hydrogen-terminated Ge(001)-2×1 surface, in-plane strain −3.0% (positive = tensile), reaction H* + H* → H2(g) (recombinative desorption) with one atom from each of two neighbouring top atoms that aren't dimerised (GeH-H and GeH-H), 2.41 nm² simulation cell by rev-vdW-DF2//r2SCAN+rVV10 (remark: not checked against measurements) => reaction energy with products at infinite separation -0.14 eV, reaction energy to the adsorbed products, before desorption -0.16 eV, product desorption energy 0.02 eV
otherwise H-covered Si(001)-2×1, reaction SiHCl3(g) → SiCl3* + H* (dissociative adsorption) at the two atoms of one dimer (bare Si and bare Si), 2.36 nm² cell by transition-state theory on HSE06-D3(BJ)//r2SCAN+rVV10 (remark: r2SCAN+rVV10 missed its lab check on barriers) => lg(k/s⁻¹), adsorbed state → TS, at 800 °C 10.6, lg(k/s⁻¹), adsorbed state → TS, at 1000 °C 10.8
the reaction SiF* → F* + Si* on Ir(111) by rev-vdW-DF2 (remark: this method missed its lab check) => forward activation barrier from the adsorbed reactant 2.05 eV
Si42C10O64 model of amorphous silicon oxycarbide containing 9 at.% carbon and no hydrogen, one NO molecule, one cell, at the bottleneck, ring composition Si7O7, d(center–nearest atom, pristine glass) = 2.29 Å, contact d_min(O···O) = 2.50 Å by r2SCAN on r2SCAN+rVV10 geometries (remark: not checked against measurements; the glass is a bond-switching model; the search can miss sites where the gas takes an electron or reacts; the barrier is only a lower bound for its path) => bottleneck energy of the easiest permeation path through the glass, relative to the permeant in vacuum 0.69 eV, diffusion barrier (highest point on the lowest-barrier path through the glass, relative to the lowest-energy site) 0.87 eV